| formula | symmetry | case | functional | remark | result |
|---|---|---|---|---|---|
| Na2MnGeO5 | P4/nmm | - | PBE+U | - | largest local magnetic moment (spin contribution) 3.000 μB |
| CdZn3SO3 | Pm | -0.75% (001) biaxial strain | PET-OMat-S (machine-learned potential) | - | volume 15.5 Å^3/atom |
| ordered W0.5Mo0.5Se0.25S1.75 | Cm | - | r²SCAN+rVV10 | doubtful: it includes the strain energy of another functional's geometry | formation energy from the elements -0.96 eV/atom |
| Pb2SSe | - | sheet, +2% uniaxial strain in its plane, at right angles to a shortest lattice vector | PBE | - | E_strain 1.301 meV per atom; σ2D (uniaxial, tensile positive) 0.413 N/m |